With r²SCAN+rVV10 with HSE06 band edges, we obtain for Co on Bi's site in rhombohedral Bi2Se3 (space group R-3m) (in the growth that favours it most, with chemical potentials relative to the elements of -0.26 eV for Co and -0.43 eV for Bi) (remark: not checked against measurements) an energy of formation for net charge +3 with the electron chemical potential at the VBM of 1.88 eV, an energy of formation for net charge +2 with the electron chemical potential at the VBM of 1.66 eV, an energy of formation for net charge 0 with the electron chemical potential at the VBM of 1.42 eV, an energy of formation for net charge -1 with the electron chemical potential at the VBM of 1.48 eV, an energy of formation for net charge -2 with the electron chemical potential at the VBM of 2.67 eV and a formation energy with the Fermi level at midgap of 1.08 eV. With r²SCAN+rVV10 with HSE06 band edges, we obtain for Be on Zn's site in MgZnSe2 (space group P-4m2) (an ordered alloy, in the growth that favours it most, with chemical potentials relative to the elements of -1.81 eV for Be and -1.59 eV for Zn) (remark: not checked against measurements) an energy of formation for net charge +2 with the electron chemical potential at the VBM of 0.71 eV, an energy of formation for net charge 0 with the electron chemical potential at the VBM of 0.26 eV and a formation energy with the Fermi level at midgap of 0.26 eV. Calculations on a Pt interstitial defect in ordered PbZr0.5Ti0.5O3 (space group R3m, no. 160) (at the chemical-potential limit giving the lowest formation energy, Δμ(Pt) = 0 eV (elemental reference)) with r²SCAN with HSE06 band edges (remark: a lower state may be missing; an unsure finite-size correction; not checked against measurements) yield an energy of formation for net charge +5 with the electron chemical potential at the VBM of -3.68 eV. With r²SCAN+rVV10 with HSE06 band edges, we obtain for substitutional Be on the Cd site in cadmium telluride (under the most favourable growth conditions for the dopant, Δμ_Be = -0.92 eV and Δμ_Cd = -1.03 eV relative to the elemental phases) (remark: not checked against measurements) an energy of formation for net charge 0 with the electron chemical potential at the VBM of 0.32 eV and a formation energy with the Fermi level at midgap of 0.32 eV. Calculations on substitutional Ag on the In site in indium(III) antimonide (under the most favourable growth conditions for the dopant, Δμ_Ag = 0 eV and Δμ_In = -0.41 eV relative to the elemental phases) with r²SCAN+rVV10 with HSE06 band edges (remark: an unsure finite-size correction; not checked against measurements) yield an energy of formation for net charge 0 with the electron chemical potential at the VBM of 1.55 eV, an energy of formation for net charge -1 with the electron chemical potential at the VBM of 1.67 eV, an energy of formation for net charge -2 with the electron chemical potential at the VBM of 1.97 eV and a formation energy with the Fermi level at midgap of 1.49 eV. Calculations on a B interstitial defect in ordered Ga0.5Al0.5Sb (space group P-4m2, no. 115) (alloy with ordered site occupancies, growth conditions best suited to forming the defect, μ_B − μ_B(elemental) = 0 eV) with r²SCAN+rVV10 with HSE06 band edges (remark: a lower state may be missing; the defect may not keep this charge in a larger cell; not checked against measurements) yield an energy of formation for net charge +2 with the electron chemical potential at the VBM of 3.69 eV. With r²SCAN with HSE06 band edges, we obtain for Rh on Ti's site in rhombohedral BaTiO3 (space group R3m) (in the growth that favours it most, with chemical potentials relative to the elements of -0.9 eV for Rh and -8.59 eV for Ti) (remark: not checked against measurements) an energy of formation for net charge +2 with the electron chemical potential at the VBM of -2.09 eV, an energy of formation for net charge +1 with the electron chemical potential at the VBM of -1.06 eV, an energy of formation for net charge 0 with the electron chemical potential at the VBM of 0.34 eV, an energy of formation for net charge -1 with the electron chemical potential at the VBM of 1.92 eV, an energy of formation for net charge -2 with the electron chemical potential at the VBM of 5.32 eV and a formation energy with the Fermi level at midgap of -0.06 eV. With r²SCAN+rVV10 with HSE06 band edges, we obtain for substitutional Ag on the Al site in ordered AlSb0.5As0.5 (space group P-4m2, no. 115) (alloy with ordered site occupancies, growth conditions best suited to forming the defect, μ_Ag − μ_Ag(elemental) = 0 eV, μ_Al − μ_Al(elemental) = -0.48 eV) (remark: not checked against measurements) an energy of formation for net charge -1 with the electron chemical potential at the VBM of 2.36 eV, an energy of formation for net charge -2 with the electron chemical potential at the VBM of 3.45 eV and a formation energy with the Fermi level at midgap of 1.70 eV.